Computed values

DFT (r2SCAN) predicts that tetragonal MnPt₉In₂ (No. 123) has a Mn spin moment magnitude (with SOC) of 4.06 μ_B and a total spin magnetic moment with spin-orbit coupling of 4.38 μB per formula unit. r2SCAN+U+rVV10 predicts that monoclinic CsHgVCl₆ (No. 5) has a V spin moment magnitude (with SOC) of 1.74 μ_B. r2SCAN+U gives monoclinic CaAg₂PuCl₈ (No. 10) a Pu spin moment magnitude (with SOC) of 3.85 μ_B. DFT (r2SCAN) gives rhombohedral Ca₂PbOsO₆ (No. 146) an Os spin moment magnitude (with SOC) of 0.85 μ_B and a total spin magnetic moment with spin-orbit coupling of 1.89 μB per formula unit. DFT (r2SCAN) gives tetragonal MnPd₉Sn₂ (No. 123) a Mn spin moment magnitude (with SOC) of 4.21 μ_B and a total spin magnetic moment with spin-orbit coupling of 4.78 μB per formula unit. r2SCAN+U gives triclinic Yb₂CuGe₄O₁₂ (No. 2) an Yb spin moment magnitude (with SOC) of 0.87 μ_B and a Cu spin moment magnitude (with SOC) of 0.74 μ_B. r2SCAN+rVV10 gives trigonal MgPuBr₆ (No. 162) a Pu spin moment magnitude (with SOC) of 3.82 μ_B. r2SCAN+rVV10 gives orthorhombic KPu₂Br₅ (No. 71) a Pu spin moment magnitude (with SOC) of 5.14 μ_B. DFT (r2SCAN) predicts that tetragonal GdNpO₄ (No. 123) has a Gd spin moment magnitude (with SOC) of 6.84 μ_B, a Np spin moment magnitude (with SOC) of 1.81 μ_B and a total spin magnetic moment with spin-orbit coupling of 8.85 μB per formula unit. DFT (r2SCAN) predicts that NiPt2Ag (P4/mmm) has a Ni spin moment magnitude (with SOC) of 1.07 μ_B, a Pt spin moment magnitude (with SOC) of 0.28 μ_B and a total spin magnetic moment with spin-orbit coupling of 1.55 μB per formula unit. DFT (r2SCAN) gives Li4CrNbTe2O12 (P1) a Cr spin moment magnitude (with SOC) of 2.38 μ_B and a total spin magnetic moment with spin-orbit coupling of 3.00 μB per formula unit. DFT (r2SCAN) predicts that Rb2NaPbF6 (I4/m) has a Pb spin moment magnitude (with SOC) of 0.17 μ_B.